Calculated properties

r2SCAN meta-GGA predicts that the (31-1) surface of Sr3Al2O6 (space group C2/c) (remark: perhaps lowered by a distortion) has a surface energy per unit area of 0.99 J/m².
r2SCAN+rVV10 gives AlBiO$_6$Te (0001) (space group P312, trigonal) an ionization potential of 5.49 eV.